Simulation summary

Formula & Space group & Theory & Result \\
\hline
FeRh3Al2 & P4/mmm & GGA-PBEsol & magnetic moment 0.7 μB/atom \\
SrMgGe$_{3}$ & Cmcm & MGGAC & calculated band gap 0.0 eV \\